Computed values

Calculations on a suspended 0.96 nm diameter [2-1-10]-oriented nanowire of hexagonal Pd2Si in P-62m (33 atoms per repeat, as Pd22Si11) with DFT-r2SCAN (remark: partly reconstructed from the ideal cut) yield an average bond length change upon relaxation from the ideal cut of -1.6 % and a maximum wire width measured from nucleus to nucleus of 8.4 angstrom.

With DFT-r2SCAN, we obtain for a free-standing 0.77 nm diameter [001] nanowire of Al3Hf in I4/mmm (D022 structure, 24 atoms per repeat, as Al18Hf6) (remark: partly reconstructed from the ideal cut; magnetic here, unlike the bulk, perhaps spuriously) an average bond length change upon relaxation from the ideal cut of 1.3 % and a maximum wire width measured from nucleus to nucleus of 6.9 angstrom.